{"compound": "TiNbTe4", "space_group": "P2/m", "method": "r2SCAN+rVV10", "D(EF) with spin-orbit interaction [per eV per atom]": 0.60}
{"compound": "Sc4Pd5Au", "space_group": "C2/m", "method": "r2SCAN", "lightness (L*)": 73, "redness (a*)": -2, "yellowness (b*)": 9, "CIE 1976 a,b chroma": 9}
{"compound": "SrMgCu2Ga2", "space_group": "P-3m1", "method": "r2SCAN", "C_abs/V of a small sphere in water (400–700 nm) [μm²/μm³]": 19, "C_abs/V of a small sphere in water (700–1350 nm) [μm²/μm³]": 3.3}
{"compound": "CeCdV2O8", "space_group": "I-4m2", "method": "HSE06", "calculated direct gap Eg^dir [eV]": 3.26, "calculated SOC-corrected band gap [eV]": 3.16, "calculated direct band gap with SOC [eV]": 3.16}
{"compound": "Zn2NF", "space_group": "I-42d", "method": "r2SCAN", "ab-plane hole mass [m_e]": 3.8, "hole effective mass along c [m_e]": 1.8}
{"compound": "MnZr4S8", "space_group": "F-43m", "method": "r2SCAN", "plasma frequency ωp [eV]": 2.24, "root-mean-square Fermi velocity [×10⁵ m/s]": 2.91, "electrical resistivity times electron MFP [×10⁻¹⁶ Ω m²]": 31.1}
{"compound": "La3Tl5", "space_group": "Cmcm", "method": "r2SCAN", "formation energy per atom [eV/atom]": -0.54}
{"compound": "Ba3CrSn2O9", "space_group": "C2/m", "method": "r2SCAN+U", "dE_g/dP [meV/GPa]": 3.4, "calculated band gap volume deformation potential [eV]": -0.55, "calculated logarithmic volume derivative of the minimum direct bandgap [eV]": -0.59, "volume scaling exponent of the magnetic moment": 0.59, "bulk modulus [GPa]": 162}